DFT results

* underdense amorphous InGaZnO₄ of density 4.75 g/cm³, In atom (bonded to 4 O and 1 H; to 5 O without the defect; 1.97 Å from the defect) at an O vacancy holding one H (charge +1; as H on metal; the missing O was bonded to 3 In; nearest metals In at 2.2 Å, In at 2.2 Å, In at 3.0 Å, Zn at 3.2 Å and In at 3.7 Å): DFT-r2SCAN (remark: not checked against measurements; a learned potential made the glass; without the cell's charged background, about 0.2 eV higher per unit of positive charge; with the core hole its sign may differ) In 1s BE shift (initial state only) vs. mean In BE of the defect-free film 0.26 eV, initial-state In 1s core-level binding energy shift relative to the same atom in the defect-free structure 0.52 eV